Calculated properties

| Formula | System | Method | Remark | Result |
|---|---|---|---|---|
| anatase-phase TiO2 with 1 Ti replaced by V and 1 O replaced by N in a cell of 16 formula units | most stable configuration found, fully relaxed, Pm symmetry, ideal anatase axes, a ≤ b | LDA | not checked against measurements | lattice parameter along the a axis 3.732 angstrom; unit-cell dimension b 3.763 angstrom; lattice parameter c 9.406 angstrom; V/Z 33.03 Å3; largest cell-angle deviation Δθ_max from 90° 0.2 ° |
| CH3CH2I adsorbed on Ru(0001) precovered with 1.3 hfac per nm² | 1.59 nm² cell, hfac: hexafluoroacetylacetonate | r²SCAN+rVV10//rev-vdW-DF2 | the same calculation in rev-vdW-DF2 missed its lab check on clean surfaces; the clean surface's cell may differ in width | change in adsorption energy relative to the clean surface (positive = weaker binding) -0.27 eV |
| amorphous In-Ga oxide (In:Ga = 1:1) | In atom (bonded to 6 O; to 5 O without the defect; 2.46 Å from the defect) at interstitial H (charge +1; as a hydroxyl; nearest metals In at 2.5 Å, In at 2.6 Å, In at 2.7 Å, Ga at 2.8 Å and Ga at 2.8 Å) | HSE06 on r²SCAN geometries | such values missed their lab check, which had only other elements; a learned potential made the glass; includes a lasting rearrangement of the glass; the sign means little, as η is near 1 | quadrupole coupling constant C_Q of ¹¹⁵In -203 MHz |
| reaction Rh(hfac)(CO)2* → Rh(CF3C(O)CC(CF3)O)(CO)2* + H* on Rh(211) precovered with 1.1 hfac per nm² | 1.78 nm² cell, hfac: hexafluoroacetylacetonate | rev-vdW-DF2 | a lower path, on which other bonds change too, may exist | carbon-hydrogen distance in the activated complex (bond being broken) 1.52 angstrom; transition-state imaginary-mode wavenumber with immobile slab atoms, sign dropped 808 cm⁻¹; Q_ads^TS (Bader, net) -0.81 e; ZPE difference between transition state and initial state -0.17 eV |
| amorphous In-Ga-Zn-O (In:Ga:Zn = 2:1:3) | O atom (bonded to 2 In and 1 Ga; 3.70 Å from the defect) at interstitial H (charge -1; as H on metal; nearest metals In at 1.8 Å, Zn at 2.4 Å, Zn at 2.5 Å, In at 2.8 Å and Zn at 3.0 Å) | LAK on r²SCAN geometries | such values missed their lab check; a learned potential made the glass; usually not the lowest form at this charge; the sign means little, as η is near 1 | ¹⁷O quadrupolar coupling constant C_Q 4.87 MHz |
| GeS2 in the amorphous state | reaction S-S + H2 → S-H + H-S of one molecule with one S-S bond, at one 2.05 Å bond picked for a low transition state and as typical, with the attacked S bonded to 1 S and 1 Ge, and the leaving S to 1 S and 1 Ge at an angle of 100° to the bond | PBE0-D3(BJ) on r²SCAN+rVV10 geometries | barely checked against measurements; a learned potential made the glass; other bonds change too; probably about 0.2 eV too low, to judge by coupled cluster on molecules | energy barrier relative to the most stable pre-reaction complex at the bond 2.08 eV |
| hydroxylated alpha-phase Al2O3 (0001) with 15.3 × 10¹⁴ bridging OH groups per cm² | C atom (bonded to H, O and 2 C; C-O 1.41 Å, C-C 1.52 Å) of intact adsorbed Ti(OiPr)4, coverage = 0.73/nm2 | r²SCAN ΔSCF on r²SCAN+rVV10 geometries | not checked against measurements | core-level C 1s binding-energy shift (relative to C bonded to H, O and 2 C in gaseous Ti(OiPr)4) -0.17 eV |
| hydroxylated (0001) face of wurtzite-phase ZnO with bridging OH at an areal density of 5.6 nm⁻² | band of the symmetric Mo-O stretch of O bonded to Mo and Zn (one mode per cell) at the reacting site after the step O-H* + MoO2Cl2 → O-MoO2Cl* + HCl, computational cell 1.1 nm² in area | GGA-PBEsol | such values missed their lab check in r2SCAN+rVV10; the slab has an unscreened polarization field; the product may have lower forms | harmonic vibrational wavenumber ν̃ 832 cm⁻¹ |